| crystal | space group | system | theory | remark | result |
|---|---|---|---|---|---|
| Ta | - | (111) film, about 10 Å thick, with Ti for the outermost Ta | DFT-PBEsol | - | work function 3.42 eV |
| In4GaP5 | R3m | - | DFT-PBE | doubtful: it includes the strain energy of another functional's geometry | ΔHf -0.26 eV/atom |
| ordered NiGe0.5Si0.5 (100) surface | Pmn2_1 | 5.0 Å thin film | DFT-PBEsol | - | density of states within about 0.2 eV of the Fermi energy 0.442 states/eV per atom |
| matlockite-type BaFCl | - | substitutional oxygen impurity at the fluorine site, dopant: O, 25% | DFT-r2SCAN | doubtful | largest local spin magnetic moment μ_spin 0.711 μ_B |
| Ti2NbN3 (001) surface | Immm | 18.2 Å thin film | DFT-r2SCAN | doubtful: it includes the strain energy of another functional's geometry | surface energy σ 2.78 J/m² |
| ordered In0.5Ga0.5Se0.5Te0.5 | Cm | - | HSE06@PBE | - | computed direct gap Eg,dir 0.661 eV |
| Si5C | I-4m2 | Co substituting for Si (site 2 of 3), 1 in 45 | DFT-PBEsol | - | density of states within about 0.4 eV of the Fermi energy 0.158 states/eV per atom |
| AgCuGa2Se4 | I-4 | - | DFT-PBE | - | computed energy separation between the highest filled and lowest empty states 0.151 eV |
| LaBi3 | Pm-3m | - | DFT-r2SCAN | - | ΔHf -0.61 eV/atom |
| hcp Cd (10-11) surface | P6_3/mmc | 9.5 Å thin film | DFT-PBE | doubtful: the cells may differ in a second way, such as a distortion that only some of them made, so their differences needn't come from the stated change | density of states within about 0.2 eV of the Fermi energy 0.279 states/eV per atom |
| Mg3ZnCd2Te6 (010) surface | Cm | 13.6 Å thin film | HSE06@PBE | - | computed band-gap energy 2.49 eV |
| Ga6Te4SeS | - | ultrathin sheet | DFT-HSE06 | - | ionisation energy 5.65 eV |